- tetragonal tungsten trioxide in P4/ncc, substitutional molybdenum on the tungsten site (MoW), 1 out of 8: DFT-PBEsol (remark: doubtful: the cells may differ in a second way, such as a distortion that only some of them made, so their differences needn't come from the stated change) energy of substitution 0.72 eV
- TaWS₄ in P6̄m2, substitutional niobium on the tungsten site (NbW), 1 out of 4: SCAN (remark: doubtful: it includes the strain energy of another functional's geometry) energy of substitution -1.07 eV
- rhombohedral potassium niobate, substitutional tantalum on the niobium site (TaNb), 1 out of 7: PET-MAD-S 1.6 (machine-learned potential) energy of substitution -0.75 eV
- RbCuHfN₂ in P4̄m2, substitutional zinc on the copper site (ZnCu), 1 out of 6: DFT-PBE energy of substitution 0.21 eV
- 2H-lanthanum dibromide in P6₃/mmc, substitutional strontium on the lanthanum site (SrLa), 1 out of 8: PBE+D3(BJ) energy of substitution -0.41 eV
- Zr₂TaNbN₄ in Pmm2, substitutional bismuth on the niobium site (BiNb), 1 out of 4: DFT-PBEsol energy of substitution 6.39 eV
- TiNiSi2 in P4/mmm, Zr substituting for Ti, 1 in 8: DFT-PBE (remark: doubtful: it includes the strain energy of another functional's geometry) energy of substitution 0.24 eV
- La₂AuAgAl₆ in Cmm2, substitutional lead on the aluminum site (PbAl) (next to 1 Ag and 4 Al), 1 out of 18: RPBE (remark: doubtful: it includes the strain energy of another functional's geometry) energy of substitution 0.95 eV